Computed values

K$_8$Ag$_8$Mg$_8$HfSn$_7$O$_{32}$ in P1
functional: r²SCAN+rVV10
magnetic moment per atom: 0.00 μB per atom

Hf4MoGe3 in I4/mcm, (001) surface
functional: r²SCAN
electron work function: 3.90 eV

Al$_2$Mo$_3$N$_6$(11$\bar{2}$2) surface in P6$_3$22
functional: r²SCAN
surface energy per unit area: 2.83 J/m^2

TcSnBi₁₄As₈S₁₂ in P3m1
functional: r²SCAN
magnetic moment per atom: 0.00 μB per atom

Mg$_8$Ta$_4$O$_{17}$ in C2, no spin
functional: r²SCAN+U
calculated band-gap energy: 1.63 eV

Mg$_5$Zn$_{14}$ScO(OH)$_{20}$F$_{19}$ in P1
functional: r²SCAN
hole self-trapping energy: 1.30 eV
STH level depth: 2.84 eV

tritin tetroxide in P2$_1$/c
functional: r²SCAN
crystal density: 6.07 g/cc
signed distance to the hull of all other phases (positive above): 40 meV per atom
cohesive energy: 4.58 eV per atom

Li$_2$ZnF$_4$(130) surface in Cmmm
functional: r²SCAN
remark: perhaps lowered by a distortion
surface energy per unit area: 0.31 J/m^2